ZrSn3SSe7 [P3m1]; rVV10 (remark: doubtful: the gap is so narrow that the bands may be inverted); m_e* 0.47 m₀
CuBO2 [I-42d]; DFT (PBEsol) (remark: without LO-TO splitting); ω_max(Γ) 916 cm⁻¹
NaLi2BiBr6 [R-3]; PBEsol+D3(BJ); m_e* 0.71 m₀
Au2AgZn [P4/mmm]; HSE06 hybrid DFT; mean atomic volume 16.7 A^3/atom
CrSn4 [Im-3m], on the lattice of CrAl4; HISS; softest optical mode frequency at q = 0 (negative if unstable) -73.54 cm⁻¹
CaCoCu2O4 [P4/mmm]; optB86b-vdW; net spin moment 0.19 Bohr magnetons per atom
Zr2TaNbO8F2 [P2], +1.5% biaxial strain in the (001) plane; DFT (PBEsol); strain energy 5.671 meV atom⁻¹; direction-averaged in-plane stress σ_ip (positive for tension) 4.478 GPa
CuAu-ordered AlGaN2, 1 + 1 superlattice; r2SCAN meta-GGA; average lattice thermal conductivity at 300 K 149.5 W/m·K; basal-plane (⊥ c) lattice thermal conductivity at T = 300 K 164.4 W/m·K; mean phonon thermal conductivity κ_ph at 300 K, excluding phonon-isotope scattering 160.3 W/m·K
LaPd2Au [P4/mmm]; DFT (PBEsol); softest optical mode frequency at q = 0 (negative if unstable) 80.20 cm⁻¹
BaGa [Imma]; DFT (PBEsol); dimensionless electron–phonon coupling λ_el-ph 0.703; 300 K electron mean free path 2.683 nm
Zr5VN6 [P-3m1]; rMS-RPBEl (remark: not the ground state; doubtful); electronic DOS in a window of about ±0.4 eV centered on the Fermi energy 0.463 states/eV per atom
La2Ag6AlGa3 [P-6m2]; DFT (PBEsol); softest optical mode frequency at q = 0 (negative if unstable) 47.10 cm⁻¹